First-principles data

Sn incorporated on the S sublattice in molybdenite (moly disulfide) (P6₃/mmc, no. 194) (dopant-favourable growth limit, (Δμ_Sn, Δμ_S) = (0, -1.49) eV with respect to the elements) was studied in r²SCAN+rVV10 with HSE06 band edges (remark: not converged with the cell's size; the defect may not keep this charge in a larger cell; not checked against measurements), where its E_form at the VBM (q = +2) equals 1.73 eV.
Within r²SCAN with HSE06 band edges, Cu incorporated on the Pb sublattice in lead zirconate titanate 50/50 (R3m, no. 160) (Wyckoff 3a site with 9 O neighbours, mean distance 2.77 Å, under the most favourable growth conditions, Δμ_Cu = -0.47 eV and Δμ_Pb = -1.39 eV relative to the elemental phases) (remark: a lower state may be missing; not checked against measurements) is found to have an E_form at the VBM (q = -3) of 10.51 eV.